Relaxed structures from a DFT study of these cases:
- the C-Cl pair (interstitial C and Cl off-centre on a vacant Ru site) in Ru (P63/mmc); 96-site supercell
- interstitial C in Ru (P63/mmc); 96-site supercell
- Cl off-centre on a vacant Ru site in Ru (P63/mmc); 96-site supercell

They can include metastable forms, forms that only their symmetry keeps from distorting, and reference structures, such as a clean host or a free molecule. Many lattices were held, and may come from another functional. Learned potentials proposed many of the starting structures, and made any amorphous part.

A supercell with interstitial C and Cl in place of Ru (1 C, 1 Cl and 95 Ru atoms), relaxed in r2SCAN:
97
Lattice="10.8325 0 0 -5.4162 9.3812 0 0 0 12.8055" pbc="T T T"
Cl 5.17 1.421 0.48
Ru -1.326 3.925 1.048
Ru 8.228 1.526 1.053
Ru 0.019 1.56 1.067
Ru 2.656 1.568 1.076
Ru 1.357 3.908 1.072
Ru 4.01 3.976 1.068
Ru 6.79 4.017 1.053
Ru 5.425 6.247 1.069
Ru -2.702 6.272 1.067
Ru 0.001 6.258 1.072
Ru 2.721 6.261 1.065
Ru 1.386 8.521 1.068
Ru -4.058 8.602 1.066
Ru -1.376 8.552 1.076
Ru 4.061 8.611 1.069
C 6.756 2.337 2.123
Ru 6.783 0.708 3.247
Ru 1.357 0.789 3.21
Ru 4.049 0.774 3.244
Ru 9.517 0.769 3.224
Ru 0.001 3.133 3.204
Ru 2.732 3.127 3.201
Ru 5.359 3.174 3.247
Ru 8.206 3.174 3.23
Ru -1.348 5.47 3.204
Ru 1.358 5.475 3.211
Ru 4.068 5.471 3.216
Ru 6.778 5.513 3.224
Ru -2.701 7.817 3.21
Ru 0.012 7.838 3.201
Ru 2.71 7.824 3.216
Ru 5.417 7.818 3.201
Ru 0.005 1.566 5.345
Ru 2.707 1.566 5.34
Ru 5.412 1.561 5.337
Ru 1.355 3.905 5.335
Ru -2.704 6.257 5.345
Ru -0.003 6.257 5.335
Ru 2.712 6.256 5.341
Ru 5.417 6.259 5.34
Ru -4.061 8.6 5.329
Ru -1.352 8.597 5.34
Ru 4.067 8.597 5.34
Ru 8.136 1.56 5.361
Ru -1.34 3.917 5.366
Ru 4.047 3.92 5.375
Ru 6.773 3.921 5.361
Ru 1.356 8.581 5.375
Ru 1.347 0.778 7.468
Ru 4.056 0.778 7.464
Ru 6.772 0.778 7.469
Ru 9.481 0.778 7.474
Ru 0.002 3.128 7.474
Ru 2.704 3.129 7.46
Ru 5.414 3.13 7.469
Ru 8.124 3.127 7.462
Ru -1.353 5.473 7.474
Ru 1.35 5.47 7.468
Ru 4.06 5.478 7.476
Ru 6.768 5.476 7.474
Ru -2.715 7.813 7.468
Ru 0 7.813 7.46
Ru 2.712 7.813 7.476
Ru 5.414 7.817 7.467
Ru -0.008 1.561 9.596
Ru 2.679 1.571 9.572
Ru 5.414 1.562 9.583
Ru 8.121 1.563 9.605
Ru -1.357 3.907 9.603
Ru 1.352 3.909 9.599
Ru 4.053 3.909 9.603
Ru 6.768 3.906 9.605
Ru -2.715 6.248 9.596
Ru 2.701 6.25 9.6
Ru -0.001 6.253 9.599
Ru 5.411 6.256 9.599
Ru -4.073 8.593 9.596
Ru -1.362 8.571 9.572
Ru 1.349 8.592 9.603
Ru 4.061 8.594 9.599
Ru 3.941 0.712 11.619
Ru 6.81 0.748 11.723
Ru 1.338 0.781 11.722
Ru 9.477 0.778 11.718
Ru 0.003 3.126 11.732
Ru 2.695 3.133 11.734
Ru 8.126 3.128 11.721
Ru 5.406 3.178 11.723
Ru -1.353 5.475 11.732
Ru 1.349 5.47 11.738
Ru 4.058 5.475 11.726
Ru 6.767 5.473 11.718
Ru -2.717 7.804 11.722
Ru -0.001 7.804 11.734
Ru 2.708 7.812 11.726
Ru 5.411 7.815 11.735

A supercell with interstitial C and Cl in place of Ru (1 C, 1 Cl and 95 Ru atoms), relaxed in r2SCAN:
97
Lattice="10.8325 0 0 -5.4162 9.3812 0 0 0 12.8055" pbc="T T T"
Cl -1.321 3.928 0.514
Ru 8.179 1.429 1.033
Ru 5.349 1.525 1.026
Ru 4.022 3.92 1.045
Ru 6.681 4.023 1.033
Ru 1.344 8.559 1.045
Ru 0.02 1.496 1.081
Ru 2.714 1.563 1.07
Ru 1.404 3.902 1.089
Ru -2.757 6.305 1.081
Ru 0.019 6.301 1.089
Ru 2.702 6.251 1.071
Ru 5.413 6.264 1.072
Ru -4.059 8.601 1.063
Ru -1.352 8.605 1.07
Ru 4.069 8.592 1.072
C 6.818 2.373 2.13
Ru 6.766 0.688 3.247
Ru 1.359 0.781 3.211
Ru 4.04 0.769 3.22
Ru 9.509 0.774 3.214
Ru 0 3.122 3.249
Ru 2.723 3.131 3.213
Ru 5.333 3.17 3.247
Ru -1.359 5.475 3.249
Ru 1.343 5.466 3.198
Ru 4.059 5.467 3.211
Ru 6.779 5.503 3.214
Ru -2.706 7.822 3.211
Ru 0.011 7.829 3.213
Ru 2.702 7.818 3.211
Ru 5.415 7.817 3.213
Ru 8.23 3.188 3.25
Ru 0.008 1.562 5.345
Ru 2.707 1.564 5.341
Ru 1.362 3.905 5.346
Ru -2.706 6.262 5.345
Ru 0.001 6.263 5.346
Ru 2.71 6.255 5.336
Ru 5.417 6.26 5.341
Ru -4.06 8.6 5.338
Ru -1.354 8.599 5.341
Ru 4.068 8.597 5.341
Ru 5.412 1.561 5.352
Ru 8.135 1.564 5.353
Ru -1.332 3.921 5.354
Ru 4.054 3.92 5.368
Ru 6.776 3.917 5.353
Ru 1.359 8.587 5.368
Ru 1.359 0.781 7.472
Ru 4.062 0.782 7.468
Ru 6.771 0.78 7.473
Ru 9.483 0.781 7.456
Ru 0.009 3.126 7.474
Ru 2.71 3.127 7.475
Ru 5.415 3.129 7.473
Ru 8.126 3.128 7.465
Ru -1.351 5.48 7.474
Ru 1.356 5.473 7.456
Ru 4.061 5.478 7.474
Ru 6.772 5.477 7.456
Ru -2.707 7.822 7.472
Ru 0.001 7.82 7.475
Ru 2.712 7.814 7.474
Ru 5.419 7.819 7.47
Ru 0.004 1.556 9.592
Ru 2.711 1.562 9.597
Ru 5.412 1.561 9.597
Ru 8.128 1.557 9.597
Ru -1.355 3.908 9.583
Ru 1.361 3.913 9.599
Ru 4.058 3.912 9.596
Ru 6.767 3.915 9.597
Ru -2.713 6.261 9.592
Ru 0.007 6.258 9.599
Ru 2.704 6.252 9.6
Ru 5.416 6.256 9.596
Ru -4.063 8.599 9.599
Ru -1.354 8.603 9.597
Ru 1.355 8.594 9.596
Ru 4.063 8.598 9.596
Ru 1.355 0.782 11.728
Ru 4.052 0.776 11.709
Ru 6.769 0.768 11.709
Ru 9.494 0.768 11.712
Ru 0.064 3.086 11.698
Ru 2.701 3.127 11.726
Ru 5.404 3.132 11.709
Ru 8.063 3.092 11.698
Ru -1.357 5.548 11.698
Ru 1.354 5.472 11.747
Ru 4.055 5.476 11.728
Ru 6.766 5.492 11.712
Ru -2.707 7.818 11.728
Ru -0.004 7.811 11.726
Ru 2.708 7.809 11.728
Ru 5.413 7.816 11.727

A supercell with interstitial C and Cl in place of Ru (1 C, 1 Cl and 95 Ru atoms), relaxed in r2SCAN:
97
Lattice="10.8325 0 0 -5.4162 9.3812 0 0 0 12.8055" pbc="T T T"
Ru 5.333 1.511 1.018
Ru 8.208 1.511 1.018
Ru -1.325 3.924 1.041
Ru 4.033 3.924 1.041
Ru 6.77 3.974 1.035
Ru -0.005 1.556 1.064
Ru 2.713 1.556 1.064
Ru 1.354 3.908 1.066
Ru -2.716 6.243 1.066
Ru 5.425 6.243 1.066
Ru -0.005 6.252 1.06
Ru 2.713 6.252 1.06
Ru -4.062 8.599 1.054
Ru -1.359 8.608 1.061
Ru 1.354 8.577 1.074
Ru 4.067 8.608 1.061
C 6.77 2.237 2.2
Ru 1.354 0.79 3.194
Ru 4.036 0.76 3.226
Ru 9.505 0.76 3.226
Ru -0.002 3.133 3.193
Ru 2.71 3.133 3.193
Ru 5.331 3.184 3.225
Ru 8.21 3.184 3.225
Ru -1.352 5.467 3.192
Ru 1.354 5.486 3.207
Ru 4.061 5.467 3.192
Ru 6.77 5.5 3.214
Ru -2.712 7.816 3.189
Ru -0.013 7.82 3.155
Ru 2.721 7.82 3.155
Ru 5.42 7.816 3.189
Ru 6.77 0.673 3.342
Ru 0.007 1.564 5.339
Ru 2.701 1.564 5.339
Ru 1.354 3.912 5.335
Ru -0.028 6.208 5.319
Ru 2.736 6.208 5.319
Ru -2.704 6.261 5.337
Ru 5.412 6.261 5.337
Ru -4.062 8.598 5.332
Ru -1.418 8.602 5.323
Ru 4.126 8.602 5.323
Ru 5.358 1.618 5.353
Ru 8.182 1.618 5.353
Ru -1.348 3.925 5.361
Ru 4.056 3.925 5.361
Ru 6.77 3.913 5.352
Cl 1.354 8.566 5.876
Ru 1.354 0.782 7.476
Ru 4.052 0.781 7.467
Ru 6.77 0.85 7.498
Ru 9.489 0.781 7.467
Ru 0.005 3.129 7.477
Ru 2.703 3.129 7.477
Ru 5.415 3.133 7.479
Ru 8.126 3.133 7.479
Ru -1.353 5.477 7.48
Ru 1.354 5.47 7.463
Ru 4.061 5.477 7.48
Ru 6.77 5.474 7.471
Ru -2.712 7.819 7.477
Ru -0.067 7.782 7.51
Ru 2.775 7.782 7.51
Ru 5.42 7.819 7.477
Ru 0.003 1.564 9.603
Ru 2.705 1.564 9.603
Ru 5.408 1.566 9.607
Ru 8.132 1.566 9.607
Ru -1.349 3.909 9.608
Ru 1.354 3.913 9.608
Ru 4.058 3.909 9.608
Ru 6.77 3.914 9.612
Ru 0 6.247 9.61
Ru 2.709 6.247 9.61
Ru -2.712 6.253 9.604
Ru 5.42 6.253 9.604
Ru -4.062 8.599 9.611
Ru -1.362 8.597 9.612
Ru 1.354 8.595 9.619
Ru 4.07 8.597 9.612
Ru 1.354 0.783 11.733
Ru 4.048 0.771 11.71
Ru 6.77 0.773 11.723
Ru 9.493 0.771 11.71
Ru 0.007 3.126 11.733
Ru 2.701 3.126 11.733
Ru 5.409 3.132 11.72
Ru 8.132 3.132 11.72
Ru -1.353 5.472 11.73
Ru 4.061 5.472 11.73
Ru 6.77 5.477 11.719
Ru -2.709 7.81 11.735
Ru -0.003 7.811 11.735
Ru 2.711 7.811 11.735
Ru 5.417 7.81 11.735
Ru 1.354 5.471 11.753

A supercell with interstitial C and Cl in place of Ru (1 C, 1 Cl and 95 Ru atoms), relaxed in r2SCAN:
97
Lattice="10.8325 0 0 -5.4162 9.3812 0 0 0 12.8055" pbc="T T T"
Ru 8.124 1.495 1.039
Ru -1.287 3.947 1.028
Ru 6.704 3.947 1.028
Ru 0.004 1.561 1.068
Ru 2.708 1.563 1.063
Ru 5.412 1.561 1.068
Ru 1.359 3.911 1.055
Ru 4.057 3.911 1.055
Ru -2.708 6.262 1.07
Ru 0.005 6.258 1.06
Ru 2.708 6.259 1.064
Ru 5.412 6.258 1.06
Ru -4.063 8.605 1.057
Ru -1.353 8.605 1.057
Ru 1.356 8.6 1.061
Ru 4.06 8.6 1.061
Cl 8.124 3.153 2.659
Ru 6.735 0.725 3.216
Ru 9.514 0.725 3.216
Ru 1.352 0.78 3.201
Ru 4.065 0.78 3.201
Ru 0.078 3.111 3.192
Ru 2.708 3.136 3.194
Ru 5.338 3.111 3.192
Ru -1.315 5.534 3.202
Ru 1.355 5.472 3.198
Ru 4.061 5.472 3.198
Ru 6.731 5.534 3.202
Ru -2.708 7.833 3.17
Ru 0.01 7.819 3.193
Ru 2.708 7.821 3.207
Ru 5.407 7.819 3.193
Ru 8.124 1.525 5.344
Ru -0.005 1.571 5.331
Ru 2.708 1.56 5.338
Ru 5.421 1.571 5.331
Ru -1.242 3.845 5.321
Ru 6.659 3.845 5.321
Ru 1.362 3.904 5.345
Ru 4.054 3.904 5.345
Ru 0.034 6.275 5.328
Ru 2.708 6.251 5.339
Ru 5.382 6.275 5.328
Ru -2.708 6.357 5.287
Ru -4.052 8.594 5.341
Ru -1.364 8.594 5.341
Ru 1.349 8.593 5.346
Ru 4.067 8.593 5.346
C 8.124 4.667 6.35
Ru 1.352 0.779 7.468
Ru 4.064 0.779 7.468
Ru 6.778 0.782 7.473
Ru 9.47 0.782 7.473
Ru 8.124 3.026 7.486
Ru 0.034 3.11 7.493
Ru 2.708 3.126 7.477
Ru 5.382 3.11 7.493
Ru -1.282 5.525 7.511
Ru 1.347 5.474 7.471
Ru 4.069 5.474 7.471
Ru 6.698 5.525 7.511
Ru -2.708 7.848 7.491
Ru -0.002 7.809 7.477
Ru 2.708 7.816 7.475
Ru 5.418 7.809 7.477
Ru 8.124 1.548 9.631
Ru 0.002 1.56 9.594
Ru 2.708 1.561 9.601
Ru 5.414 1.56 9.594
Ru -1.345 3.906 9.616
Ru 1.362 3.909 9.613
Ru 4.055 3.909 9.613
Ru 6.762 3.906 9.616
Ru -2.708 6.261 9.613
Ru 0.014 6.261 9.632
Ru 2.708 6.252 9.604
Ru 5.402 6.261 9.632
Ru -4.063 8.605 9.612
Ru -1.354 8.605 9.612
Ru 1.351 8.599 9.608
Ru 4.065 8.599 9.608
Ru 1.352 0.786 11.734
Ru 4.064 0.786 11.734
Ru 6.763 0.777 11.736
Ru 9.485 0.777 11.736
Ru 0.01 3.123 11.733
Ru 2.708 3.125 11.732
Ru 5.406 3.123 11.733
Ru 8.124 3.127 11.724
Ru -1.352 5.483 11.733
Ru 1.361 5.477 11.738
Ru 4.055 5.477 11.738
Ru 6.768 5.483 11.733
Ru -2.708 7.821 11.735
Ru 0.002 7.822 11.736
Ru 2.708 7.815 11.733
Ru 5.414 7.822 11.736
